Simulation summary

(001)-oriented polar orthorhombic HfO2 (space group Pca2_1) between short-circuited (110)-oriented molybdenum electrodes, 8 cation planes thick, bcc Mo strained to fit the film, abrupt single-domain model, polarization counted from cubic fluorite, with 1/2 H added for each outermost cation at its top interface, polarized away from the top interface
functional: LDA on r2SCAN+rVV10 geometries
remark: not checked against measurements; includes any change in the interface's reconstruction
energy of hydrogenating the interface from its stoichiometric state, referenced to H2 at 0 K, uncorrected: -0.62 eV per H added

NbAs [I41md], free-standing 0.69 nm thick (100) film, 4 atomic layers, with 2.4 F atoms/nm² adsorbed in an ordered layer on the top face, 300 K, current along [001]
functional: r²SCAN
remark: not checked against measurements; a slightly lower magnetic state may exist
ballistic conductance per width G/W at -0.2 eV relative to the Fermi level: 0.914 G₀/nm
ballistic conductance per width G/W at -0.1 eV relative to the Fermi level: 1.54 G₀/nm
ballistic conductance per width G/W at +0.1 eV relative to the Fermi level: 1.70 G₀/nm
ballistic conductance per width G/W at +0.2 eV relative to the Fermi level: 1.56 G₀/nm